Computed values

Compound	Case	Method	Remark	Ionization potential of the positively poled surface [eV]	Ionization energy of the negative polar surface [eV]	Eea (positively polarised face) [eV]	Electron affinity (negative polarization face) [eV]	Calculated band gap (counting any surface states) [eV]
vacuum-separated Hf0.5Zr0.5O2 (001) slab containing 2 cation planes and constructed from the non-centrosymmetric orthorhombic structure (space group Pca2_1)	each surface loses 2 O per 26 Å² cell and gains 2 F per atom lost, polar direction c, Hf and Zr ordered in alternate layers, face polarities refer to the film as cut	one-shot HSE06 on r2SCAN+rVV10 orbitals and geometries	not checked against measurements; the film left that phase as it relaxed, and what it became depends on the search; the k-mesh can miss a band edge	8.67	8.67	2.60	2.60	6.1